Computed values

[r²SCAN+rVV10] Ba₂TeSe₅ (Cm, no. 8): electrons per atom (filled shells, Ba 5p) = 6.0, band centre from the valence band top (filled shells, Ba 5p) = -13.15 eV, electrons per atom (filled shells, Te 5s) = 1.9, band centre from the valence band top (filled shells, Te 5s) = -11.24 eV, electrons per atom (filled shells, Te 5p) = 3.9, band centre from the valence band top (filled shells, Te 5p) = -3.12 eV
[r²SCAN+rVV10] Hg₃GeO₂F₆ (P3̄m1, no. 164): electrons per atom (filled shells, Hg 5d) = 9.8, band centre from the valence band top (filled shells, Hg 5d) = -4.30 eV, electrons per atom (filled shells, Ge 4s) = 0.5, band centre from the valence band top (filled shells, Ge 4s) = -7.86 eV, electrons per atom (filled shells, Ge 4p) = 0.7, band centre from the valence band top (filled shells, Ge 4p) = -4.72 eV
[r²SCAN] Ti5Sn3S (P63/mcm): electrons per atom (filled shells, S 3p) = 4.5, band centre from the Fermi level (filled shells, S 3p) = -5.86 eV
[r²SCAN+rVV10] α-UO₂(OH)₂: electrons per atom (filled shells, H 1s) = 0.3, band centre from the valence band top (filled shells, H 1s) = -5.54 eV
[r²SCAN] Yb₂Co₁₂P₇ (P6̄, no. 174): electrons per atom (filled shells, Yb 5d) = 2.5, electrons per atom (filled shells, Yb 4f) = 13.6, band centre from the Fermi level (filled shells, Yb 4f) = -0.44 eV, electrons per atom (filled shells, Co 3d) = 7.9, band centre from the Fermi level (filled shells, Co 3d) = -2.32 eV, electrons per atom (filled shells, P 3p) = 3.7
[r²SCAN] KBaCoH₆ (F4̄3m, no. 216): electrons per atom (filled shells, H 1s) = 1.4, band centre from the valence band top (filled shells, H 1s) = -2.34 eV
[r²SCAN] ScZnIn (Imm2, no. 44): electrons per atom (filled shells, In 5p) = 3.0, band centre from the Fermi level (filled shells, In 5p) = -2.76 eV
[r²SCAN] La₅Sc₄Au₄ (I4/m, no. 87): electrons per atom (filled shells, Au 5d) = 9.5, band centre from the Fermi level (filled shells, Au 5d) = -5.08 eV
[r²SCAN] Sc3Ni6Ga2 (Im-3m): electrons per atom (filled shells, Sc 3d) = 1.9, band centre from the Fermi level (filled shells, Sc 3d) = -2.14 eV, electrons per atom (filled shells, Ni 3d) = 8.9, band centre from the Fermi level (filled shells, Ni 3d) = -2.16 eV, electrons per atom (filled shells, Ga 4s) = 1.3, band centre from the Fermi level (filled shells, Ga 4s) = -7.40 eV
[r²SCAN+rVV10] InSb₃F₁₈ (P3̄c1, no. 165): electrons per atom (filled shells, In 5s) = 0.4, band centre from the valence band top (filled shells, In 5s) = -5.45 eV, electrons per atom (filled shells, In 5p) = 0.5, band centre from the valence band top (filled shells, In 5p) = -3.58 eV, electrons per atom (filled shells, Sb 5s) = 0.6, band centre from the valence band top (filled shells, Sb 5s) = -6.84 eV
[r²SCAN+rVV10] C₁₁H₈N₄ (P2₁/m, no. 11): electrons per atom (filled shells, C 2p) = 2.6, band centre from the valence band top (filled shells, C 2p) = -4.33 eV, electrons per atom (filled shells, H 1s) = 0.7, band centre from the valence band top (filled shells, H 1s) = -4.62 eV, electrons per atom (filled shells, N 2p) = 3.5, band centre from the valence band top (filled shells, N 2p) = -2.96 eV
[r²SCAN] Zr₂Co₃Ge (P6₃/mmc, no. 194): electrons per atom (filled shells, Ge 4p) = 3.2, band centre from the Fermi level (filled shells, Ge 4p) = -3.98 eV
[r²SCAN] CaFeCoAs₂ (I4̄m2, no. 119): electrons per atom (filled shells, Fe 3d) = 6.8, band centre from the Fermi level (filled shells, Fe 3d) = -2.77 eV, electrons per atom (filled shells, Co 3d) = 7.9, band centre from the Fermi level (filled shells, Co 3d) = -2.40 eV, electrons per atom (filled shells, As 4s) = 1.7, band centre from the Fermi level (filled shells, As 4s) = -12.00 eV
[r²SCAN] Ca₄Cu₂Zn₃ (C2/m, no. 12): electrons per atom (filled shells, Cu 3d) = 9.8, band centre from the Fermi level (filled shells, Cu 3d) = -3.25 eV, electrons per atom (filled shells, Zn 3d) = 10, band centre from the Fermi level (filled shells, Zn 3d) = -7.34 eV
[r²SCAN+rVV10] Pb₂(HF₂)F₃ (Cmcm, no. 63): electrons per atom (filled shells, F 2p) = 5.6, band centre from the valence band top (filled shells, F 2p) = -2.96 eV
[r²SCAN] Pd₂AuSb (Fm3̄m, no. 225): electrons per atom (filled shells, Sb 5p) = 3.3, band centre from the Fermi level (filled shells, Sb 5p) = -4.34 eV
[r²SCAN+U] K₄PbNp₃O₁₂ (Im3̄m, no. 229): electrons per atom (filled shells, Np 6d) = 1.7, band centre from the valence band top (filled shells, Np 6d) = -3.51 eV, electrons per atom (filled shells, Np 5f) = 3.6, band centre from the valence band top (filled shells, Np 5f) = -1.82 eV, electrons per atom (filled shells, O 2p) = 4.6, band centre from the valence band top (filled shells, O 2p) = -2.51 eV
[r²SCAN+U] LiCr2AsO6 (R3): electrons per atom (filled shells, O 2p) = 5.0, band centre from the valence band top (filled shells, O 2p) = -3.62 eV
[r²SCAN] Sc₄SnN₂S (P6̄m2, no. 187): electrons per atom (filled shells, N 2p) = 4.2, band centre from the Fermi level (filled shells, N 2p) = -4.26 eV, electrons per atom (filled shells, S 3p) = 4.8, band centre from the Fermi level (filled shells, S 3p) = -4.76 eV
[r²SCAN] Y2Zn3Ga (Pmm2): electrons per atom (filled shells, Ga 4p) = 2.9, band centre from the Fermi level (filled shells, Ga 4p) = -2.26 eV
[r²SCAN] RbNaO (P4/nmm): electrons per atom (filled shells, Rb 4p) = 5.9, band centre from the valence band top (filled shells, Rb 4p) = -11.14 eV, electrons per atom (filled shells, O 2p) = 5.4, band centre from the valence band top (filled shells, O 2p) = -0.46 eV
[r²SCAN] Y₅O₄(SeO₃)₂Cl₃ (C2/m, no. 12): electrons per atom (filled shells, O 2p) = 4.9, band centre from the valence band top (filled shells, O 2p) = -2.34 eV
[r²SCAN] Bi₃Ir₃O₁₁ (Pn3̄, no. 201): electrons per atom (filled shells, Bi 6s) = 1.8, band centre from the Fermi level (filled shells, Bi 6s) = -9.78 eV, electrons per atom (filled shells, Bi 6p) = 1.3, band centre from the Fermi level (filled shells, Bi 6p) = -5.07 eV, electrons per atom (filled shells, Ir 5d) = 6.7, band centre from the Fermi level (filled shells, Ir 5d) = -3.54 eV
[r²SCAN+rVV10] C₉H₉N₃O₆RbS₂V (P1̄, no. 2): electrons per atom (filled shells, O 2p) = 4.6, band centre from the valence band top (filled shells, O 2p) = -3.51 eV, electrons per atom (filled shells, N 2p) = 2.8, band centre from the valence band top (filled shells, N 2p) = -5.47 eV, electrons per atom (filled shells, H 1s) = 0.6, band centre from the valence band top (filled shells, H 1s) = -6.15 eV
[r²SCAN] Ba2PdPtGa6 (R-3m): electrons per atom (filled shells, Ga 4s) = 1.2, band centre from the Fermi level (filled shells, Ga 4s) = -6.60 eV, electrons per atom (filled shells, Ga 4p) = 2.3, band centre from the Fermi level (filled shells, Ga 4p) = -3.26 eV
[r²SCAN] Mn₃Pt₁₂Sb (P4/mmm, no. 123): electrons per atom (filled shells, Sb 5p) = 3.0, band centre from the Fermi level (filled shells, Sb 5p) = -5.83 eV
[r²SCAN] PdAu₇In₄ (P1̄, no. 2): electrons per atom (filled shells, In 5p) = 2.1, band centre from the Fermi level (filled shells, In 5p) = -3.85 eV
[r²SCAN] Ba₂BiTaO₆ (R3̄, no. 148): electrons per atom (filled shells, Ta 5d) = 2.4, band centre from the valence band top (filled shells, Ta 5d) = -4.37 eV, electrons per atom (filled shells, O 2p) = 5.1, band centre from the valence band top (filled shells, O 2p) = -2.94 eV
[r²SCAN+U+rVV10] RbMnVCl₆ (C2, no. 5): electrons per atom (filled shells, Cl 3p) = 5.6, band centre from the valence band top (filled shells, Cl 3p) = -2.50 eV
[r²SCAN+U] K3Np2O5F2 (Cmcm): electrons per atom (filled shells, K 3p) = 6.0, band centre from the valence band top (filled shells, K 3p) = -13.38 eV, electrons per atom (filled shells, Np 6d) = 1.5, band centre from the valence band top (filled shells, Np 6d) = -3.92 eV, electrons per atom (filled shells, Np 5f) = 3.7, band centre from the valence band top (filled shells, Np 5f) = -1.31 eV
[r²SCAN] Zr₅SiSb₃ (P6₃/mcm, no. 193): electrons per atom (filled shells, Zr 4d) = 3.3, band centre from the Fermi level (filled shells, Zr 4d) = -2.46 eV, electrons per atom (filled shells, Si 3p) = 2.9, band centre from the Fermi level (filled shells, Si 3p) = -3.37 eV, electrons per atom (filled shells, Sb 5s) = 1.5, band centre from the Fermi level (filled shells, Sb 5s) = -10.57 eV
[r²SCAN] Y2Ru5InB2 (P4/mbm): electrons per atom (filled shells, In 5p) = 2.2, band centre from the Fermi level (filled shells, In 5p) = -2.78 eV, electrons per atom (filled shells, B 2p) = 2.3, band centre from the Fermi level (filled shells, B 2p) = -3.60 eV